Computed values

amorphous indium-zinc oxide (1:3 In:Zn), Zn atom (bonded to 4 O; 3.48 Å from the defect) at interstitial H (charge -1; as H on metal; nearest metals Zn at 1.6 Å, Zn at 1.7 Å, Zn at 2.7 Å, In at 2.9 Å and Zn at 3.2 Å) / HSE06 on r2SCAN geometries (remark: such values missed their lab check; a learned potential made the glass; usually not the lowest form at this charge; includes a lasting rearrangement of the glass) / C_Q (e²qQ/h) of ⁶⁷Zn 22.5 MHz
h-BN (P63/mmc), Al on B's site next to C on B's site, at the measured lattice, charge +1, C1 symmetry, atom: the defect's C, with 3 N as neighbours / r2SCAN / maximum eigenvalue of the atom's 3×3 on-site Hessian block (all other atoms frozen) 69.8 eV/Å² / self-force constant along the middle principal axis with the rest of the lattice frozen 59.9 eV/Å² / on-site force constant along the softest direction (all other atoms fixed) 21.3 eV/Å²
monoclinic HfO2, Nb replacing Hf neighboring Y replacing Hf (Nb_Hf–Y_Hf), charge +1, spin 1/2, about C1 symmetry, nucleus: O with 1 Nb at 1.88 Å, 1 Hf at 2.20 Å and 1 Y at 2.23 Å, 2.88 Å from the atom with the most spin / HSE06 / isotropic part of the ¹⁷O hyperfine tensor -3.73 MHz / ¹⁷O anisotropic hfi parameter (A∥ − a)/2 -3.29 MHz / quadrupolar coupling constant χ of oxygen-17 -0.82 MHz / nuclear quadrupole coupling asymmetry η 0.73 / N↑ − N↓ in the atom's Voronoi cell 0.017 electrons / net s-electron spin within the atom's projector augmented-wave sphere 0.001 electrons
one Ni adatom at the triangular-microfaceted B step of the Pd(111) surface / transition-state theory on r2SCAN+rVV10 with PBEsol's prefactor (remark: this method missed its lab check on barriers; the slab's magnetism may be an artefact) / Γ_edge per path for hops along the step foot at 25 °C 340000 s⁻¹ / Γ_edge per path for hops along the step foot at 100 °C 8.1e+06 s⁻¹ / Γ_edge per path for hops along the step foot at 250 °C 3e+08 s⁻¹ / Γ_edge per path for hops along the step foot at 400 °C 2.2e+09 s⁻¹